{"compound": "CaF2-type NiSi2(111) slab", "system": "6.2 Å thick layer", "method": "LDA", "vacuum work function [eV]": 4.60, "experiment": "NiSi2 (Fm-3m): work function = 5.03 eV"}
{"compound": "TaPbSe2(11-20) slab", "space_group": "P-6m2", "system": "5.1 Å thick layer", "method": "r2SCAN+rVV10", "vacuum work function [eV]": 4.54}
{"compound": "MnFe3(11-20) slab", "space_group": "R-3m", "system": "6.0 Å thick layer", "method": "PBEsol", "remark": "doubtful", "vacuum work function [eV]": 4.51}
{"compound": "WGeSi(001) slab", "space_group": "Cmcm", "system": "11.6 Å thick layer", "method": "r2SCAN+rVV10", "vacuum work function [eV]": 4.45}
{"compound": "1T-LiTiS2(10-10) slab", "space_group": "P-3m1", "system": "8.8 Å thick layer", "method": "PBEsol", "vacuum work function [eV]": 4.77}
{"compound": "PdNiAgIn2", "space_group": "P3m1", "system": "(11-20) surface, 6.5 Å film", "method": "PW91", "vacuum work function [eV]": 4.20}
{"compound": "Pt3Zn", "system": "(111) film, about 9 Å thick, with Li for the outermost Zn", "method": "PBEsol", "vacuum work function [eV]": 5.04}
{"compound": "C40 NbSi2(0001) slab", "system": "10.9 Å thick layer", "method": "PBEsol", "vacuum work function [eV]": 4.13, "experiment": "NbSi2 (P6222): work function = 4.18 eV (298 K)"}
{"compound": "WTe2", "system": "sheet", "method": "RPBE", "vacuum work function [eV]": 4.33}
{"compound": "CoP", "space_group": "Pnma", "system": "(100) surface, 7.5 Å film", "method": "r2SCAN", "vacuum work function [eV]": 5.19}
{"compound": "Hf3AlN", "space_group": "Cmcm", "system": "(110) surface, 12.6 Å film", "method": "RPBE", "vacuum work function [eV]": 2.78}
{"compound": "NiAs-type CrSb(11-20) slab", "system": "6.0 Å thick layer", "method": "PBE", "vacuum work function [eV]": 4.48}
{"compound": "HfSeTe", "system": "Cl_{Te} in a sheet, Cl doping level: 25%", "method": "MS2", "remark": "doubtful", "vacuum work function [eV]": 4.53}
{"compound": "Ga2AlB2P5(11-20) slab", "space_group": "R3m", "system": "5.4 Å thick layer", "method": "PBE", "vacuum work function [eV]": 5.02}
{"compound": "ZrVSi", "space_group": "P4/nmm", "system": "(100) surface, 9.2 Å film", "method": "PBE", "vacuum work function [eV]": 3.89}
{"compound": "Si2CGe(100) slab", "space_group": "P-4m2", "system": "15.6 Å thick layer", "method": "PBEsol", "remark": "doubtful", "vacuum work function [eV]": 4.42}